DFT results

HSE06 hybrid DFT run on GaN, pair made of a cadmium-for-gallium substitution and a gallium-site vacancy, total spin moment of 2 μB in the 0 charge state and 3 μB in the -1 charge state, with a metastable structure in the 0 charge state (remark: the same atoms are lower as another defect; may be a broken-symmetry spin state; the spin is unsure; such values missed their lab check) finished: ΔE_rel at q = 0, initial geometry q = -1 = 0.53 eV, mean number of phonons emitted (Huang–Rhys factor) on relaxing in charge state 0 from the charge -1 geometry = 13, effective mode energy in charge state 0, one-dimensional 0/-1 configuration coordinate = 33 meV, ΔE_rel at q = -1, initial geometry q = 0 = 0.41 eV, mean number of phonons emitted (Huang–Rhys factor) on relaxing in charge state -1 from the charge 0 geometry = 10, effective mode energy in charge state -1, one-dimensional 0/-1 configuration coordinate = 30 meV
DD-r2SCAN run on alpha-quartz SiO2, boron interstitial, N↑ − N↓ equivalent to 0 μB at q = +3 and 1 μB at q = +2 (remark: one charge is never the lowest (negative U); an unsure charge correction; from an extrapolated curve; such values missed their lab check) finished: ΔE_rel at q = +2, initial geometry q = +3 = 3.75 eV
r2SCAN meta-GGA run on theta-Al2O3 (C2/m), oxygen-site vacancy, 3-fold Al-coordinated O site, mean distance 1.83 Å, total magnetic moment 0 μB for q = +2 and 1 μB for q = +1 (remark: one charge is never the lowest (negative U); such values missed their lab check) finished: ΔE_rel at q = +2, initial geometry q = +1 = 2.38 eV, ΔE_rel at q = +1, initial geometry q = +2 = 2.24 eV
HISS run on monoclinic Ga2O3, pair made of a hafnium-for-gallium substitution and a gallium-site vacancy, 4-fold O-coordinated Ga site (mean distance 1.84 Å) and 4-fold O-coordinated Ga site (mean distance 1.84 Å), total magnetic moment 1 μB for q = -1 and 0 μB for q = -2, metastable configuration for q = -2 (remark: it has rearranged away from the named sites; one charge is never the lowest (negative U); such values missed their lab check) finished: ΔE_rel at q = -1, initial geometry q = -2 = 1.41 eV, mean number of phonons emitted (Huang–Rhys factor) on relaxing in charge state -1 from the charge -2 geometry = 36, effective mode energy in charge state -1, one-dimensional -1/-2 configuration coordinate = 34 meV, ΔE_rel at q = -2, initial geometry q = -1 = 1.46 eV, mean number of phonons emitted (Huang–Rhys factor) on relaxing in charge state -2 from the charge -1 geometry = 34, effective mode energy in charge state -2, one-dimensional -1/-2 configuration coordinate = 38 meV
HSE06 hybrid DFT run on monoclinic ZrO2 (P21/c), nitrogen-for-oxygen substitution, 3-fold Zr-coordinated O site, mean distance 2.09 Å, total magnetic moment 1 μB for q = +4 and 0 μB for q = +3, metastable configuration for q = +4 (remark: it has rearranged away from the named sites; one charge is never the lowest (negative U); the spin is unsure; such values missed their lab check) finished: ΔE_rel at q = +4, initial geometry q = +3 = 1.33 eV, mean number of phonons emitted (Huang–Rhys factor) on relaxing in charge state +4 from the charge +3 geometry = 27, effective mode energy in charge state +4, one-dimensional +4/+3 configuration coordinate = 45 meV, ΔE_rel at q = +3, initial geometry q = +4 = 1.31 eV, mean number of phonons emitted (Huang–Rhys factor) on relaxing in charge state +3 from the charge +4 geometry = 27, effective mode energy in charge state +3, one-dimensional +4/+3 configuration coordinate = 42 meV
HISS run on Si, pair made of substitutional gold and the carbon interstitial, N↑ − N↓ equivalent to 1 μB at q = 0 and 0 μB at q = -1 (remark: the spin is unsure; the same atoms are lower as another defect; may be a broken-symmetry spin state; such values missed their lab check) finished: ΔE_rel at q = 0, initial geometry q = -1 = 0.11 eV, mean number of phonons emitted (Huang–Rhys factor) on relaxing in charge state 0 from the charge -1 geometry = 5.0, effective mode energy in charge state 0, one-dimensional 0/-1 configuration coordinate = 22 meV, ΔE_rel at q = -1, initial geometry q = 0 = 0.11 eV, mean number of phonons emitted (Huang–Rhys factor) on relaxing in charge state -1 from the charge 0 geometry = 5.0, effective mode energy in charge state -1, one-dimensional 0/-1 configuration coordinate = 23 meV
r2SCAN meta-GGA run on hexagonal BN, hydrogen interstitial, N↑ − N↓ equivalent to 1 μB at q = 0 and 0 μB at q = -1 (remark: one charge is never the lowest (negative U); such values missed their lab check) finished: ΔE_rel at q = 0, initial geometry q = -1 = 0.72 eV, mean number of phonons emitted (Huang–Rhys factor) on relaxing in charge state 0 from the charge -1 geometry = 14, effective mode energy in charge state 0, one-dimensional 0/-1 configuration coordinate = 46 meV, ΔE_rel at q = -1, initial geometry q = 0 = 1.00 eV, mean number of phonons emitted (Huang–Rhys factor) on relaxing in charge state -1 from the charge 0 geometry = 16, effective mode energy in charge state -1, one-dimensional 0/-1 configuration coordinate = 59 meV
DD-r2SCAN run on 4H-SiC, iron-for-silicon substitution, at the h site of Si, total magnetic moment 3 μ_B for q = +1 and 4 μ_B for q = 0 (remark: the spin is unsure; such values missed their lab check) finished: ΔE_rel at q = +1, initial geometry q = 0 = 0.28 eV, mean number of phonons emitted (Huang–Rhys factor) on relaxing in charge state +1 from the charge 0 geometry = 4.1, effective mode energy in charge state +1, one-dimensional +1/0 configuration coordinate = 57 meV, ΔE_rel at q = 0, initial geometry q = +1 = 0.31 eV, mean number of phonons emitted (Huang–Rhys factor) on relaxing in charge state 0 from the charge +1 geometry = 4.3, effective mode energy in charge state 0, one-dimensional +1/0 configuration coordinate = 62 meV
r2SCAN meta-GGA run on monoclinic HfO2 (P21/c), Ba on Hf's site next to Ta on Hf's site, net spin 1 μB at charge -2 and 2 μB at charge -3 (remark: the spin is unsure; the pair isn't bound at some charges; one charge would lose its carrier to a band; such values missed their lab check) finished: ΔE_rel at q = -2, initial geometry q = -3 = 0.72 eV, mean number of phonons emitted (Huang–Rhys factor) on relaxing in charge state -2 from the charge -3 geometry = 16, effective mode energy in charge state -2, one-dimensional -2/-3 configuration coordinate = 35 meV, effective mode energy in charge state -3, one-dimensional -2/-3 configuration coordinate = 31 meV
HISS run on cubic Y2O3 (Ia-3), aluminum-for-yttrium substitution, 6-fold O-coordinated Y site, mean distance 2.28 Å, total magnetic moment 2 μB for q = +2 and 1 μB for q = +1 (remark: such values missed their lab check) finished: ΔE_rel at q = +2, initial geometry q = +1 = 1.33 eV, mean number of phonons emitted (Huang–Rhys factor) on relaxing in charge state +2 from the charge +1 geometry = 34, effective mode energy in charge state +2, one-dimensional +2/+1 configuration coordinate = 34 meV, ΔE_rel at q = +1, initial geometry q = +2 = 1.42 eV, mean number of phonons emitted (Huang–Rhys factor) on relaxing in charge state +1 from the charge +2 geometry = 35, effective mode energy in charge state +1, one-dimensional +2/+1 configuration coordinate = 37 meV
HSE06 hybrid DFT run on wurtzite AlN (P63mc), Na on Al's site, net spin 3 μB at charge +1 and 2 μB at charge 0 (remark: the spin is unsure; such values missed their lab check) finished: ΔE_rel at q = +1, initial geometry q = 0 = 0.59 eV, mean number of phonons emitted (Huang–Rhys factor) on relaxing in charge state +1 from the charge 0 geometry = 9.6, effective mode energy in charge state +1, one-dimensional +1/0 configuration coordinate = 50 meV, ΔE_rel at q = 0, initial geometry q = +1 = 0.56 eV, mean number of phonons emitted (Huang–Rhys factor) on relaxing in charge state 0 from the charge +1 geometry = 8.4, effective mode energy in charge state 0, one-dimensional +1/0 configuration coordinate = 55 meV
HISS run on MgO, vanadium-for-magnesium substitution, N↑ − N↓ equivalent to 0 μB at q = +3 and 1 μB at q = +2 (remark: such values missed their lab check) finished: ΔE_rel at q = +3, initial geometry q = +2 = 1.19 eV, mean number of phonons emitted (Huang–Rhys factor) on relaxing in charge state +3 from the charge +2 geometry = 15, effective mode energy in charge state +3, one-dimensional +3/+2 configuration coordinate = 74 meV, ΔE_rel at q = +2, initial geometry q = +3 = 1.23 eV, mean number of phonons emitted (Huang–Rhys factor) on relaxing in charge state +2 from the charge +3 geometry = 16, effective mode energy in charge state +2, one-dimensional +3/+2 configuration coordinate = 72 meV